Formula & System & Method & Remark & Result \\
\hline
amorphous indium gallium zinc oxide with an atomic ratio of In:Ga:Zn = 2:1:3 & Zn atom (bonded to 4 O and 1 H; to 4 O without the defect; 1.86 Å from the defect) at interstitial H (charge -1; as H on metal; nearest metals Zn at 1.7 Å, Zn at 1.8 Å, Zn at 1.9 Å, Ga at 3.5 Å and In at 3.5 Å) & DFT (r2SCAN) & such values missed their lab check; a learned potential made the glass; usually not the lowest form at this charge; includes a lasting rearrangement of the glass & ⁶⁷Zn quadrupole coupling constant (C_Q) 22.5 MHz; EFG asymmetry parameter η 0.44 \\
a-Ga$_{2}$O$_{3}$ & O atom (neighbours Ga at 1.83 Å (which has 4 O), Ga at 1.87 Å (4 O), Ga at 1.91 Å (5 O); 3.2 Å from the defect) at an O vacancy (charge +2; the missing O was bonded to 3 Ga; nearest metals Ga at 1.8 Å, Ga at 2.1 Å, Ga at 2.4 Å, Ga at 2.8 Å and Ga at 3.3 Å) & r²SCAN with a full core hole & such values missed their lab check; a learned potential made the glass; the structure isn't a minimum in HSE06; includes a lasting rearrangement of the glass & oxygen K-edge absorption threshold shift ΔE relative to the same atom in the absence of the defect 0.96 eV; shift in the center of gravity of the O K-edge absorption relative to the same atom without the defect 0.46 eV \\
(111)-oriented germanium in which every top surface atom carries one H atom & etch step (*Ge)SiH(OH)2 + HCl(g) → *GeH + SiHCl(OH)2(g) (HCl breaking the last Si-Ge back bond), 1.25 nm² cell & r²SCAN+rVV10 & not checked against measurements & energy of adsorption before reaction (negative = favourable) -0.34 eV; E(separated products) − E(separated reactants) -0.72 eV; energy of the adsorbed products relative to the separated reactants -0.95 eV; desorption energy E$_{des}$ of the volatile product 0.23 eV \\
La/Mo co-substituted Pca2₁ ZrO$_{2}$ (La on 12.5% of cation sites, Mo on 6.25% of cation sites) & stress-free, one quasi-random Zr26La4Mo2O64 cell, single domain, axis 1 the long one and 3 along the polarization as counted from fluorite & DFT-LDA & not checked against measurements; uncertain, as one strain is very soft & piezoelectric strain coefficient d$_{33}$ -8.6 pm/V; piezoelectric strain coefficient d$_{31}$ 1.3 pm/V; piezoelectric strain coefficient d$_{32}$ 2.5 pm/V; piezoelectric strain coefficient d$_{15}$ 2.2 pm/V; piezoelectric strain coefficient d$_{24}$ 23.1 pm/V \\